crystal; space group; system; functional; remark; result
Mn2HgS2Te; Imm2, orthorhombic; -; DFT (PBEsol); "not the ground state; without LO-TO splitting"; highest optical phonon frequency at Γ 283 cm^-1
Ru2Ag2Co; R3m, rhombohedral; UUD spin structure; r2SCAN meta-GGA; -; net magnetization 0.1 μB per atom
Nb2Ni2GeSi; Pmc21; -; PET-OMat-S (machine-learned potential); -; atomic volume 14 Å³/atom
FeCo2PtNi4; Pmmm, orthorhombic; -; PBEsol+SOC; -; net magnetization 1.1 μB per atom
RuCo2NiGe2; P3m1, trigonal; -; PET-OMat-S (machine-learned potential); -; "elastic constant C11 269.3 GPa; elastic constant C12 208.3 GPa; elastic constant C13 115.6 GPa; elastic constant C33 335.4 GPa; elastic constant C44 35.54 GPa"
UCo2Ge2; I4/mmm, tetragonal; (001) in-plane biaxial strain of +2.4%; HSE06 hybrid DFT; -; net magnetization 1.2 μB per atom
Y4InGaN2; P-6m2, hexagonal; -; HSE06 hybrid DFT; -; atomic volume 20 Å³/atom
Ga4AlP5; I-4m2; -; r2SCAN meta-GGA; -; "unit cell dimension a 3.860 Å; unit cell dimension c 27.23 Å; ρ 3.772 g/cm³; average nearest-neighbor distance 2.361 Å; distance from phosphorus to the closest atom in its first coordination shell 2.360 Å; longest P–neighbour distance in the first coordination sphere 2.365 Å"